We ran mBEEF on YTaN₂O [#69] and found that its harmonic average of the effective mass of holes over crystal directions is 0.356 m_e.
When Sr4Ti3O10 [I4/mmm] (at 9 GPa) is calculated with DFT (r2SCAN), the harmonic average of the effective mass of holes over crystal directions is 1.439 m_e.
We ran SOGGA on CsAs₄N₃O₆ [#191] and found that its harmonic average of the effective mass of holes over crystal directions is 2.237 m_e and its median ħω of optical transitions is 7.209 eV.
When zirconium molybdate (ZrMo₂O₈) [#164] (at a pressure of 1.5 GPa) is calculated with SCAN+rVV10, the harmonic average of the effective mass of holes over crystal directions is 2.303 m_e.
We ran DFT (PBEsol) on ordered Cs₂AgP₀.₅As₀.₅ [#38] (+1.6% isotropic strain within the (100) plane) and found that its harmonic average of the effective mass of holes over crystal directions is 1.028 m_e, its E(ε) − E(0) is 1.713 meV atom⁻¹ and its mean in-plane normal stress in the tension-positive convention is 0.516 GPa.
We ran DFT-LDA on AgLi₂PSe₄ [#121] and found that its harmonic average of the effective mass of holes over crystal directions is 0.890 m_e.
We ran DFT (PBEsol) on AgBC₄PN₃ [#160] (-2.4% axial strain in the [112̄0] direction) (remark: doubtful) and found that its harmonic average of the effective mass of holes over crystal directions is 2.064 m_e.
When Mg₂AgF₅ [#63] is calculated with r2SCAN+D3(BJ) (remark: doubtful), the harmonic average of the effective mass of holes over crystal directions is 3.901 m_e.